compound & space group & case & theory & remark & substitutional energy [eV] \\
\hline
NbVO5 & Pnma & Mn substituting for V, 1 in 4 & r2SCAN+rVV10 & - & 3.99 \\
Ba2YMoO6 & Fm-3m, #225 & substitutional La on the Y site, 1 in 4 & vdW-DF3-opt1 & doubtful: it includes the strain energy of another functional's geometry & 1.52 \\
SrIr2P2 & P32, #145 & substitutional Fe on the Ir site (site 1 of 2), 1 in 18 & DFT (LDA) & doubtful: it includes the strain energy of another functional's geometry & 0.63 \\
Zn2SiO4 phase II & - & substitutional H on the O site, 1 in 16 & TM & doubtful: it includes the strain energy of another functional's geometry & 5.56 \\
Cu7Sn & Fm-3m, #225 & substitutional Bi on the Sn site, 1 in 4 & PET-MAD-S 1.6 (machine-learned potential) & - & 1.32 \\
Ta5GaSi2 & Fmmm & Sn substituting for Ga, 1 in 4 & DFT-PBEsol & - & 0.90 \\
Co7B3 & P63mc, #186 & substitutional Fe on the Co site (site 1 of 3), 1 in 28 & PET-OMat-S (machine-learned potential) & - & -0.07 \\
MgHf5Ir6 & C2/m & Fe substituting for Ir (next to 6 Hf, 4 Ir and 2 Mg), 1 in 12 & MACE-MPA-0 (machine-learned potential) & - & 1.19 \\
AgPd2AuO4 & P2/m & N substituting for O (3-fold site), 1 in 12 & DFT-PBEsol & doubtful: it relaxed to a cell whose proportions differ from the given one's by over 8% & 2.59 \\
GeSi2 & Pmna, #53 & substitutional Co on the Si site (next to 4 Si), 1 in 16 & DFT-PBEsol & - & 1.37 \\
w-BN & P63mc & Cl substituting for N, 1 in 36 & r2SCAN+D4 & - & 13.65 \\
Ca2SnO4 & Pbam, #55 & substitutional As on the Sn site, 1 in 4 & DFT-PBEsol & - & 2.48 \\
BaMgAu2Al2 & P-3m1 & K substituting for Ba, 1 in 9 & MS-B86bl & doubtful: it includes the strain energy of another functional's geometry & 1.37 \\
Ta2GaC MAX phase & P63/mmc, #194 & substitutional Zn on the Ta site, 1 in 16 & DFT-PBEsol & - & 2.72 \\
BaMg2AgZn & I4mm & Au substituting for Ag, 1 in 9 & DFT-HSE06 & - & -0.96 \\
Ti5Te4 & I4/m, #87 & substitutional Co on the Ti site (7-fold site), 1 in 15 & DFT-PBEsol & - & 1.58 \\